* LaZrB4 (P6/mmm, #191): DFT (r2SCAN) density of states within about 0.2 eV of the Fermi level 0.290 states/eV per atom, shear modulus (Hill average) 169.9 GPa, Young's modulus (Hill average) 385.9 GPa, elastic constant C11 401.4 GPa, elastic constant C12 44.52 GPa, elastic constant C13 78.07 GPa
* trizirconium tetranitride (R-3m, #166), +1.6% biaxial strain in (0001), no Poisson relaxation: TASK computed band gap 1.83 eV [lab value: unstrained Zr3N4 (phase not stated): band gap 2.2 eV (approximate value)]
* In2Te (P-3m1, #164): DFT (PBEsol) density of states within about 0.2 eV of the Fermi level 0.345 states/eV per atom, mean Fermi velocity 8.561 10⁵ m/s, shear modulus (Hill average) 16.74 GPa, Young's modulus (Hill average) 42.71 GPa, elastic constant C11 52.59 GPa, elastic constant C12 8.79 GPa
* ZnInAlS4 (I-4, #82), +3% biaxial strain in (100), no Poisson relaxation: DFT (PBEsol) energy relative to the unstrained cell 11.03 meV/atom, mean in-plane stress, positive in tension 2.519 GPa
* MgZnPbSnS4 (P2/m), -1.2% uniaxial strain along [010]: CHGNet 0.3.0 (machine-learned potential) energy relative to the unstrained cell 0.401 meV/atom, uniaxial stress, positive in tension -0.462 GPa
* TiNbGe (Ima2, #46): MACE-MPA-0 (machine-learned potential) bulk modulus 177 GPa
* YAu2Si2 (I4/mmm, #139): GAM density of states within about 0.2 eV of the Fermi level 0.211 states/eV per atom
* InSbS2 (P4/mmm): DFT (PBEsol) (remark: without LO-TO splitting) top optical phonon 210 cm⁻¹